{"formula": "B- and P-doped silica glass with B:P:Si = 3:2:14 (simulated as Si28B6P4O75)", "case": "reaction B-O + HCl → B-Cl + H-O of one molecule with one B-O bond, for cleavage of an individual 1.37 Å B–O bond chosen for a low-lying transition state, target B bearing 3 O, departing O shared by 1 B and 1 Si, bridging angle 118°", "xc": "PBE0-D3(BJ) on r²SCAN+rVV10 geometries", "remark": "the glass is a bond-switching model", "calculated band gap Eg at Γ of the pristine host (no molecule present) [eV]": 7.73, "calculated Γ-point electronic gap of the cell in the initial state (molecule in place, not yet reacted) [eV]": 7.55}
{"formula": "hydrogenated amorphous silicon carbonitride (SiCN:H) with 39% H (modelled as Si36N22C28H54)", "case": "reaction Si-N + H2S → Si-SH + H-N of one molecule with one Si-N bond, at one 1.81 Å bond picked as typical, with the attacked Si bonded to 1 H, 1 N and 2 C, and the leaving N to 3 Si at angles of 109° and 123° to the bond", "xc": "PBE0-D3(BJ) on r²SCAN+rVV10 geometries", "remark": "the glass is a bond-switching model", "calculated band gap Eg at Γ of the pristine host (no molecule present) [eV]": 5.49, "calculated Γ-point electronic gap of the cell in the initial state (molecule in place, not yet reacted) [eV]": 5.47, "calculated supercell bandgap at the Γ point in the transition state [eV]": 5.53, "calculated Γ-point electronic gap of the cell in the reaction's final state [eV]": 5.60}
{"formula": "phosphosilicate glass with one P to eight Si (modelled as Si32P4O74)", "case": "reaction P-O + HF → P-F + H-O of one molecule with one P-O bond, at one 1.57 Å bond picked as typical, with the attacked P bonded to 4 O, and the leaving O to 1 P and 1 Si at an angle of 132° to the bond", "xc": "r²SCAN+rVV10", "remark": "the glass is a bond-switching model; the highest of 2 saddles; the H passes by way of another atom; a higher saddle may lie on the way", "calculated supercell bandgap at the Γ point in the transition state [eV]": 5.59}
{"formula": "amorphous SiOCN with 11 at.% H (Si40O40N18C10H14 model)", "case": "reaction Si-O + H2O → Si-OH + H-O of one molecule with one Si-O bond, scission of one 1.68 Å bond chosen for its low-lying transition state, with 2 O and 2 C around the attacked silicon and 2 Si subtending 133° at the leaving oxygen", "xc": "PBE0-D3(BJ) on r²SCAN+rVV10 geometries", "remark": "the glass is a bond-switching model; the attacked bond doesn't fully break", "calculated supercell bandgap at the Γ point in the transition state [eV]": 6.69, "calculated Γ-point electronic gap of the cell in the reaction's final state [eV]": 6.67}
{"formula": "organosilica glass (SiCOH) with equimolar CH3 and Si (model composition Si22C22O33H66)", "case": "reaction Si-O + H2O → Si-OH + H-O of one molecule with one Si-O bond, one typical bond, r = 1.63 Å, θ(Si–O–Si) = 130°, nearest neighbors of attacked Si: 3 O and 1 C, of leaving O: 2 Si", "xc": "PBE0-D3(BJ) on r²SCAN+rVV10 geometries", "remark": "the glass is a bond-switching model", "calculated band gap Eg at Γ of the pristine host (no molecule present) [eV]": 7.65, "calculated Γ-point electronic gap of the cell in the initial state (molecule in place, not yet reacted) [eV]": 7.69, "calculated supercell bandgap at the Γ point in the transition state [eV]": 7.46, "calculated Γ-point electronic gap of the cell in the reaction's final state [eV]": 7.64}
{"formula": "Si44N62H26 model of a-SiN:H with 20% hydrogen content", "case": "reaction Si-H + CH3OH → Si-OCH3 + H2 of one molecule with one Si-H bond, one representative 1.48 Å bond, attacked Si coordinated by 1 H and 3 N, leaving H by 1 Si", "xc": "PBE0-D3(BJ) on r²SCAN+rVV10 geometries", "remark": "the glass is a bond-switching model", "calculated band gap Eg at Γ of the pristine host (no molecule present) [eV]": 6.19, "calculated Γ-point electronic gap of the cell in the initial state (molecule in place, not yet reacted) [eV]": 6.17, "calculated supercell bandgap at the Γ point in the transition state [eV]": 6.00, "calculated Γ-point electronic gap of the cell in the reaction's final state [eV]": 6.21}
{"formula": "Si2N2O in the amorphous state", "case": "reaction Si-N + H2 → Si-H + H-N of one molecule with one Si-N bond, attack on the Si of an SiN4 unit at one 1.77 Å bond chosen for a low saddle point, leaving N shared by 3 Si at 120° and 132° to that bond", "xc": "PBE0-D3(BJ) on r²SCAN+rVV10 geometries", "remark": "a learned potential made the glass", "calculated band gap Eg at Γ of the pristine host (no molecule present) [eV]": 5.91, "calculated Γ-point electronic gap of the cell in the initial state (molecule in place, not yet reacted) [eV]": 5.93, "calculated Γ-point electronic gap of the cell in the reaction's final state [eV]": 5.79}
{"formula": "Hf2Si2O5N2 in the amorphous state", "case": "reaction Hf-N + HF → Hf-F + H-N of one molecule with one Hf-N bond, one representative site, d(Hf–N) = 2.21 Å, attacked Hf bound to 5 O + 1 N, leaving N to 1 Si + 3 Hf, ∠Hf–N–X = 99°, 104°, 120°", "xc": "r²SCAN+rVV10", "remark": "a learned potential made the glass; the molecule splits at another bond first; the attacked bond doesn't fully break", "calculated Γ-point electronic gap of the cell in the reaction's final state [eV]": 3.75}
{"formula": "fluorosilicate glass (SiOF) with 7% F (modelled as Si36F8O68)", "case": "reaction Si-F + NH3 → Si-NH2 + HF of one molecule with one Si-F bond, at one 1.58 Å bond picked as typical, with the attacked Si bonded to F at 1.58, O at 1.60, O at 1.61 and O at 1.61 Å, and the leaving F to 1 Si", "xc": "PBE0-D3(BJ) on r²SCAN+rVV10 geometries", "remark": "the glass is a bond-switching model", "calculated band gap Eg at Γ of the pristine host (no molecule present) [eV]": 8.47, "calculated Γ-point electronic gap of the cell in the initial state (molecule in place, not yet reacted) [eV]": 6.62, "calculated supercell bandgap at the Γ point in the transition state [eV]": 7.93, "calculated Γ-point electronic gap of the cell in the reaction's final state [eV]": 6.90}
{"formula": "x = 1.75 composition of a-SiOₓ modeled by Si40O70", "case": "reaction Si-O + NH3 → Si-NH2 + H-O of one molecule with one Si-O bond, for a representative 1.63 Å Si–O bond, attacked Si coordinated by 3 O and 1 Si, leaving O by 2 Si, Si–O–Si angle 147°", "xc": "r²SCAN+rVV10", "remark": "the glass is a bond-switching model", "calculated band gap Eg at Γ of the pristine host (no molecule present) [eV]": 4.66, "calculated Γ-point electronic gap of the cell in the initial state (molecule in place, not yet reacted) [eV]": 4.61}
{"formula": "amorphous SiBCN with 8 at.% H (Si28B24N54C8H10 model)", "case": "reaction Si-N + H2O → Si-OH + H-N of one molecule with one Si-N bond, for a single 1.86 Å bond selected for its low transition-state energy, attacked Si coordinated by 3 N and 1 C, leaving N by 3 Si at 107° and 119° to that bond", "xc": "PBE0-D3(BJ) on r²SCAN+rVV10 geometries", "remark": "the glass is a bond-switching model; this glass's gap and easiest reactions may be those of defects", "calculated band gap Eg at Γ of the pristine host (no molecule present) [eV]": 4.30, "calculated Γ-point electronic gap of the cell in the initial state (molecule in place, not yet reacted) [eV]": 4.28, "calculated supercell bandgap at the Γ point in the transition state [eV]": 4.29, "calculated Γ-point electronic gap of the cell in the reaction's final state [eV]": 4.36}
{"formula": "Y2O3 in the amorphous state", "case": "reaction Y-O + HF → Y-F + H-O of one molecule with one Y-O bond, at one representative 2.25 Å Y–O bond, attacked Y coordinated by 6 O, leaving O by 4 Y at 97°, 100° and 149° to that bond", "xc": "r²SCAN+rVV10", "remark": "a learned potential made the glass; the molecule falls apart with no barrier; the attacked bond doesn't fully break", "calculated Γ-point electronic gap of the cell in the reaction's final state [eV]": 4.23}